We ran r2SCAN+rVV10 on SiCl4 adsorbed on Ge(100)-(2×1), with one Cl on each dimer atom (coverage 0.78 per nm², intact) and found that its closest nonbonded Cl···Cl contact between adsorbate and surface is 3.52 Å and its largest adsorption-induced change in Si-Cl bond length is 0.003 Å.